DFT results

Ag<sub>3</sub>Bi<sub>2</sub>AsS<sub>6</sub> (space group P-3m1, No. 164) | PBE | calculated density 6.522 g/cm3 | ⟨d<sub>NN</sub>⟩ 2.758 angstrom | lattice parameter a 3.948 angstrom | c 19.03 angstrom | mean As-site bond distance (CN = 6) 2.671 angstrom
TiVW<sub>2</sub>N<sub>2</sub> (space group C222<sub>1</sub>, No. 20) | LDA | N(E) within ~0.4 eV of E<sub>F</sub> 0.434 states/eV per atom
Zn<sub>2</sub>SSe (space group P3m1, No. 156), -0.8% biaxial strain in the (0001) plane | r2SCAN | lattice strain perpendicular to the (0001) planes 0.440 %
anti-Ruddlesden-Popper Sr<sub>4</sub>P<sub>2</sub>O (space group I4/mmm, No. 139) | PBE | mean atomic volume 27 Å3/atom
Ag<sub>2</sub>Cu<sub>3</sub>Al<sub>3</sub> (space group C2/m, No. 12) | vdW-DF-cx | N(E) within ~0.2 eV of E<sub>F</sub> 0.223 states/eV per atom
Ni2In-type Rb<sub>2</sub>S | GW (G0W0 from LDA) | calculated lowest direct bandgap 3.718 eV
ZrSn<sub>2</sub>S<sub>6</sub>, 2D form, +1% biaxial strain in its plane | PBE | electron affinity 5.8 eV
BaSr<sub>2</sub>Sn<sub>3</sub>O<sub>6</sub> (space group C2, No. 5), -3.6% biaxial strain in the (001) plane | HSE03 | calculated energy gap 0.6 eV